DFT results

RhTeS₂(112̄0) surface (space group R3̄m), 5.3 Å thick layer
functional: HSE
vacuum work function: 5.13 eV

RbBaBr₃(100) surface (space group Pmmn), 4.9 Å thick layer
functional: HSE
calculated smallest valence-to-conduction band gap at the same k-point: 5.150 eV

B2 TiCo, bismuth dopant on a cobalt site, substitution level 1/16
functional: GGA-PBEsol
remark: doubtful: two programs disagree under PBEsol
net spin magnetic moment per cell: 9.067 Bohr magnetons

Ba₃SrRhAu (space group Pmm2)
functional: PET-OMat-S (machine-learned potential)
mean atomic volume: 39.4 Å³ per atom

ScZrP₂(110) surface (space group P4/mmm), 7.9 Å thick layer
functional: HSE
remark: doubtful: it includes the strain energy of another functional's geometry
surface energy γ: 0.77 J/m^2

Rh5Cu (space group P4/mmm), (101) surface, 10.4 Å film
functional: r2SCAN+SOC
remark: doubtful: it includes the strain energy of another functional's geometry
surface energy γ: 2.42 J/m^2

FeAs2O (space group Pmc21), neutral As vacancy (4-fold site), 32-atom cell
functional: rVV10
remark: doubtful: the moment doesn't fit the electron count, so bands are partly filled on this k-mesh
net spin magnetic moment per cell: 0.535 Bohr magnetons
maximum spin magnetic moment on a single atom: 2.935 Bohr magnetons

GdRu₃B₂ (space group P6/mmm), neutral vacant gadolinium site, 36 atoms per supercell
functional: r²SCAN
average DOS within approximately ±0.4 eV of the Fermi level: 0.668 states/eV per atom
spin polarization near E_F: 28.33 %
net spin magnetic moment per cell: 28.53 Bohr magnetons
maximum spin magnetic moment on a single atom: 6.866 Bohr magnetons